{"formula": "Sc4Pd3AuAg4", "sg": "Imm2", "xc": "LAK", "density of electronic states g(E) within roughly 0.4 eV on either side of the Fermi level [states/eV per atom]": 0.472}
{"formula": "ordered Hf0.75Zr0.25RuSb", "sg": "P-43m, #215", "xc": "DFT-PBEsol", "density of electronic states g(E) within roughly 0.4 eV on either side of the Fermi level [states/eV per atom]": 1.041, "shear modulus (VRH average) [GPa]": 51.47, "E_VRH [GPa]": 139.0, "max. Γ phonon freq. (computed cell) [cm-1]": 206.9, "mixing energy relative to HfRuSb and ZrRuSb in the F-43m structure [meV/atom]": -0.361, "Poisson's ratio ν_H in the Hill approximation": 0.350}
{"formula": "ZrMoS4", "sg": "Pmmn", "case": "+3.6% uniaxial strain along [100]", "xc": "rVV10", "density of electronic states g(E) within roughly 0.4 eV on either side of the Fermi level [states/eV per atom]": 0.627, "total energy per atom referenced to zero strain [meV/atom]": 10.38, "stress along the uniaxial loading direction (positive for tension) [GPa]": 4.159}
{"formula": "IrAgSn4", "sg": "P4/mmm, #123", "xc": "r²SCAN+SOC", "density of electronic states g(E) within roughly 0.4 eV on either side of the Fermi level [states/eV per atom]": 0.402}
{"formula": "TiV2Co6Sn3", "sg": "Immm, #71", "case": "at 4 GPa", "xc": "DFT-PBEsol", "density of electronic states g(E) within roughly 0.4 eV on either side of the Fermi level [states/eV per atom]": 0.960, "spin polarization near the Fermi level [%]": 9.87, "maximum local spin moment [μB]": 1.025}
{"formula": "BaAg2As4", "sg": "Fddd", "xc": "DFT (LDA)", "density of electronic states g(E) within roughly 0.4 eV on either side of the Fermi level [states/eV per atom]": 0.113}
{"formula": "TiMo3Se2Te6", "sg": "P3m1, #156", "case": "+1% uniaxial deformation along [1-100]", "xc": "optB88-vdW", "density of electronic states g(E) within roughly 0.4 eV on either side of the Fermi level [states/eV per atom]": 0.314}
{"formula": "YNi4Sn", "sg": "Cmmm, #65", "xc": "DFT-HSE06", "density of electronic states g(E) within roughly 0.4 eV on either side of the Fermi level [states/eV per atom]": 0.507}
{"formula": "LiSe3S5", "sg": "P1, #1", "xc": "PBEsol+D3(BJ)+SOC", "density of electronic states g(E) within roughly 0.4 eV on either side of the Fermi level [states/eV per atom]": 0.277}
{"formula": "MgTi2O4", "sg": "Fd-3m, #227", "case": "+1% uniaxial deformation along [001]", "xc": "DFT-HSE06", "density of electronic states g(E) within roughly 0.4 eV on either side of the Fermi level [states/eV per atom]": 0.338, "total energy per atom referenced to zero strain [meV/atom]": 0.460, "stress along the uniaxial loading direction (positive for tension) [GPa]": 1.402}
{"formula": "SrAuZn3", "sg": "Fmm2", "xc": "DFT-r2SCAN", "density of electronic states g(E) within roughly 0.4 eV on either side of the Fermi level [states/eV per atom]": 0.464}
{"formula": "TiSiTe", "sg": "P4/nmm, #129", "xc": "vdW-DF3-opt2", "remark": "doubtful: it relaxed to a cell whose proportions differ from the given one's by over 8%", "density of electronic states g(E) within roughly 0.4 eV on either side of the Fermi level [states/eV per atom]": 0.348}
{"formula": "Ni2Ga2Si", "sg": "C2/m, #12", "xc": "DFT-HSE06", "density of electronic states g(E) within roughly 0.4 eV on either side of the Fermi level [states/eV per atom]": 0.199}
{"formula": "L11 PdAg", "sg": "R-3m", "xc": "DFT-PBEsol", "density of electronic states g(E) within roughly 0.4 eV on either side of the Fermi level [states/eV per atom]": 0.952, "max. Γ phonon freq. (computed cell) [cm-1]": 190.2}
{"formula": "Al3N2P", "sg": "P3m1, #156", "case": "[0001], [11-20] shear strain component = +3%", "xc": "DFT-r2SCAN", "density of electronic states g(E) within roughly 0.4 eV on either side of the Fermi level [states/eV per atom]": 0.035, "total energy per atom referenced to zero strain [meV/atom]": 2.573, "shear component of the stress tensor [GPa]": 2.071}
{"formula": "Sn2MnTe4", "sg": "C2/m", "xc": "DFT-PBEsol", "density of electronic states g(E) within roughly 0.4 eV on either side of the Fermi level [states/eV per atom]": 0.460, "spin polarization near the Fermi level [%]": 14.05, "shear modulus (VRH average) [GPa]": 11.04, "E_VRH [GPa]": 30.13, "maximum local spin moment [μB]": 3.638, "Poisson's ratio ν_H in the Hill approximation": 0.365}
{"formula": "ordered Y3Al0.5Ga0.5Se2", "sg": "C2/m, #12", "case": "+0.5% equibiaxial strain in (001)", "xc": "DFT-r2SCAN", "density of electronic states g(E) within roughly 0.4 eV on either side of the Fermi level [states/eV per atom]": 0.242, "total energy per atom referenced to zero strain [meV/atom]": 0.466, "half-trace of the in-plane stress tensor (compression negative) [GPa]": 0.569}
{"formula": "ordered CuSn0.5Si0.5As2", "sg": "I-42m, #121", "xc": "DFT-HSE06", "density of electronic states g(E) within roughly 0.4 eV on either side of the Fermi level [states/eV per atom]": 0.275}
{"formula": "AgBiS", "sg": "Pnma, #62", "case": "in the unit cell of AgSbS", "xc": "DFT-r2SCAN", "density of electronic states g(E) within roughly 0.4 eV on either side of the Fermi level [states/eV per atom]": 0.072}
{"formula": "Ag10InSn", "sg": "C2/m", "case": "+1.5% biaxial strain in the (001) plane", "xc": "r²SCAN+SOC", "remark": "doubtful", "density of electronic states g(E) within roughly 0.4 eV on either side of the Fermi level [states/eV per atom]": 0.256}
{"formula": "W2SiC", "sg": "Imm2, #44", "xc": "DFT-PBEsol", "density of electronic states g(E) within roughly 0.4 eV on either side of the Fermi level [states/eV per atom]": 0.308, "max. Γ phonon freq. (computed cell) [cm-1]": 616.1, "mixing energy relative to WC and WSi in the P-6m2 structure [meV/atom]": 400.2}
{"formula": "Ba3Pd3Zn3AlSi2", "sg": "Cm, #8", "xc": "DFT-HSE06", "density of electronic states g(E) within roughly 0.4 eV on either side of the Fermi level [states/eV per atom]": 0.414}
{"formula": "Lu3S4", "sg": "C2/m", "xc": "r²SCAN+SOC", "density of electronic states g(E) within roughly 0.4 eV on either side of the Fermi level [states/eV per atom]": 0.228}
{"formula": "PbSn2HgTe4", "sg": "P2/m", "xc": "r²SCAN+SOC", "density of electronic states g(E) within roughly 0.4 eV on either side of the Fermi level [states/eV per atom]": 0.346}